{"compound": "loss of one H atom from adsorbed SiH2 to the Ru(0001) surface, leaving SiH* and H*", "method": "optB88-vdW//rev-vdW-DF2", "remark": "not checked against measurements", "reaction energy (each species adsorbed separately) [eV]": -0.11}
{"compound": "Si(100)(2×1)-F, one F atop each dimer atom", "system": "etch step (*Si)2GeF2 + F2(g) → (*Si)GeF3 + *SiF (F2 breaking the Ge-Si back bond; once the site has reacted with 1 F2; Ge in place of the reacting Si atom), surface area of 1.18 nm² per cell", "method": "RPBE//r2SCAN+rVV10", "remark": "not checked against measurements", "reaction energy (from the separated reactants to the product, at the best site found) [eV]": -5.81}
{"compound": "a-Y2Si2O7", "system": "reaction Y-O + HF → Y-F + H-O of one molecule with one Y-O bond, averaged over 3 representative bonds", "method": "r2SCAN+rVV10", "remark": "this method missed its lab check on reaction energies; a learned potential made the glass; the search is unsure in glasses with a metal; many such bonds gave no path; at some sites the attacked bond doesn't fully break", "reaction energy (from the free gas and the empty glass, negative if favourable) [eV]": -0.64}
{"compound": "hydroxylated m-ZrO2(-111) with 4.5 bridging OH/nm²", "system": "reaction [C5H13O2Si]* + HfCl4 → Cl* + [C5H13O2Si]HfCl3* at a full inhibitor layer of trimethoxy(propyl)silane (bound by Si(nPr)(OMe)3 + H* → SiC5H13O2* + CH4O; 2.3 per nm²), less one molecule per cell,, A = 1.33 nm² per cell", "method": "r2SCAN+rVV10", "remark": "not checked against measurements; other bonds change too", "reaction energy (from the separated reactants to the adsorbed products) [eV]": -1.21}